Calculated properties

Crystal; Space group; System; Functional; Remark; Surface energy [J/m2]
Mg3ZnGa3; C2/m; (001) surface; r²SCAN; -; 0.82
NbZr2C; #12; (101) face; r²SCAN; -; 1.41
Co9Zr2Th; #166; (02-21) face; r²SCAN; -; 2.06
BeCd3S4; #121; (102) face; r²SCAN+rVV10; -; 0.61
Ni2Co3Y; #191; (30-31) face; r²SCAN; -; 2.05
ZrIn; P4/mmm; (110) surface; r²SCAN; -; 1.32
SnGaAgS4; #82; (100) face; r²SCAN+rVV10; -; 0.66
Ni6FeZr2; #12; (010) face; r²SCAN; -; 2.41
LiSO3Cl; #12; (11-2) face; r²SCAN; -; 0.10
Gd2O2Te; #139; (105) face; r²SCAN; -; 0.83
HgLa3O2; #71; (011) face; r²SCAN; -; 0.77
imiterite (HgAg2S2); #14; (021) face; r²SCAN+rVV10; -; 0.52
BiInTe2; R-3m; (0001) surface; r²SCAN; -; 0.20
InNb3O9; Pmc21; (001) surface; r²SCAN; may be polar; 0.87
MgZrN2; R-3m; (10-14) surface; r²SCAN; -; 1.27
ScTl3Se3; #11; (101) face; r²SCAN+rVV10; -; 0.28
Ruddlesden-Popper Ti3Ca4O10; -; (001) face; r²SCAN; -; 0.92
Tl2B12H12; #202; (110) face; r²SCAN+rVV10; -; 0.17
LaCoNi4; Cmmm; (110) surface; r²SCAN; -; 1.73
IrLiF6; #148; (11-20) face; r²SCAN; -; 0.20
AlKTe2; #140; (110) face; r²SCAN+rVV10; -; 0.30
Ti4HfN4; #12; (201) face; r²SCAN; -; 1.75
MoW6; #148; (35-81) face; r²SCAN; -; 3.63
InCo2Nd2; #127; (221) face; r²SCAN; -; 1.09